Simulation summary

Calculations on Ca2OF2 [#65] (on the lattice of Sr2OF2) with PBEsol yield a conduction-band effective mass of 0.55 mₑ. With PBEsol, we obtain for cristobalite-type boron phosphate [#82] (-1.6% biaxial strain in the (001) plane) a conduction-band effective mass of 0.57 mₑ. Calculations on otavite (cadmium carbonate) (-0.75% biaxial strain in the (10-10) plane) with r2SCAN yield a conduction-band effective mass of 0.57 mₑ. With LDA, we obtain for hexagonal diamond (carbon) (at 2 GPa) a conduction-band effective mass of 0.37 mₑ. Measurements on C (diamond, Fd-3m) at ambient pressure find an electron mass of 0.386 m_e (single crystal, conductivity, time-resolved cyclotron resonance). Calculations on rock-salt rubidium fluoride (-3% biaxial strain in the (110) plane) with PBE+D4 yield a conduction-band effective mass of 0.47 mₑ. With PBE, we obtain for orthorhombic CsPbBr3 [Pnma] (+2% uniaxial strain along [100], other dimensions held) (remark: doubtful: the result may have an error that comes from the set-up or the analysis) a conduction-band effective mass of 0.68 mₑ. With PBEsol, we obtain for In5Al2PAs6 [#44] (-1.5% biaxial strain in the (001) plane, other dimensions held) a conduction-band effective mass of 0.03 mₑ. With PBEsol, we obtain for ScAl3O6 [#146] (-1% biaxial strain in the (0001) plane) a conduction-band effective mass of 2.42 mₑ. Calculations on ZnSnO2 [#99] with r2SCAN+rVV10 yield a conduction-band effective mass of 0.52 mₑ. Calculations on Sr2HfTiO6 [#123] (at 6 GPa) with r2SCAN (remark: doubtful) yield a conduction-band effective mass of 0.69 mₑ. With PBEsol, we obtain for La2ScAl3O9 [#65] a conduction-band effective mass of 0.87 mₑ. With GFN1-xTB (tight binding), we obtain for SnSi5C6 [Pm] a conduction-band effective mass of 0.42 mₑ. With PBE, we obtain for NaMn2InTe4 [#121] (+4.5% uniaxial strain along [110]) a conduction-band effective mass of 0.95 mₑ. With PBE, we obtain for zinc-blende silver bromide a conduction-band effective mass of 0.21 mₑ. In experiments on AgBr (Fm-3m), the electron mass is 0.29 m_e (weighted average over directions). With PBEsol, we obtain for ordered CaSe0.75Te0.25 [#8] a conduction-band effective mass of 0.30 mₑ. With PBE, we obtain for orthorhombic tridymite (SiO2) [C2221] (-1% uniaxial strain along [100]) a conduction-band effective mass of 0.55 mₑ. In the lab, SiO2 (amorphous) shows an electron mass of 0.5 m_e (film, tunnelling effective mass, thermally grown thin oxide, Fowler-Nordheim tunnelling). Calculations on ScInO3 [#161] with PW91 yield a conduction-band effective mass of 0.39 mₑ. Calculations on ScGa5N6 [P3m1] with LDA yield a conduction-band effective mass of 0.22 mₑ. With PBEsol, we obtain for iodine pentoxide (I2O5) [#14] a conduction-band effective mass of 0.77 mₑ. Calculations on Li2TaNbO6 [#146] (+2.4% biaxial strain in the (0001) plane, other dimensions held) with PBE (remark: doubtful) yield a conduction-band effective mass of 2.92 mₑ. With PBEsol, we obtain for Ga2AlN3 [Imm2] (-1% uniaxial strain along [010]) a conduction-band effective mass of 0.21 mₑ. Calculations on Na2TaNbO6 [#146] with PBEsol yield a conduction-band effective mass of 0.61 mₑ. Calculations on SnWO5 [#8] (at 2.5 GPa) with PBEsol yield a conduction-band effective mass of 1.78 mₑ. With r2SCAN, we obtain for LuYSc2O6 [#123] a conduction-band effective mass of 0.55 mₑ.